Calculated properties

4H-carborundum, Nb_Si defect, 4H polytype, charge -1, spin 1, on the quasi-cubic site of Si, about C3v symmetry, nucleus: Si with 4 C at 1.88 to 1.90 Å, 4.52 Å from the atom with the most spin, mean of 3 alike | hybrid DFT (HSE06) | integrated spin magnetization in the atom's Voronoi volume: 0.002 electrons